Calculated properties

Crystal	Space group	System	Theory	Result
Al₄Se₃S₃	Cm, #8	-0.5% uniaxial strain parallel to [001]	evGW0@PBEsol	calculated minimum vertical band gap 2.642 eV
MoGeSi	I4mm	-	BEEF-vdW	density of electronic states g(E) within roughly 0.2 eV on either side of the Fermi level 0.135 states/eV per atom
Hf₂Pd₃Ag	P4mm, #99	+0.5% uniaxial strain parallel to [001]	r2SCAN meta-GGA	⟨ε_⊥⟩ -0.156 %
Ta3Ga	P4/mmm	-	WC	density of electronic states g(E) within roughly 0.2 eV on either side of the Fermi level 0.515 states/eV per atom
PdO₂	Pa-3, #205	-	SevenNet-l3i5 (machine-learned potential)	lowest optical phonon frequency at Γ (imaginary shown as negative) 100.4 1/cm
BeHgS₂	P-4m2, #115	-	PET-MAD-S 1.6+D3(BJ) (machine-learned potential)	bulk elastic modulus 78 GPa
AlInGaBSb₄	Pm, #6	-	HSE06 hybrid DFT	ΔE_f 0.02 eV atom⁻¹
RbTaAs₂	I-42d, #122	-	DFT (PBEsol)	m_e* 0.49 m₀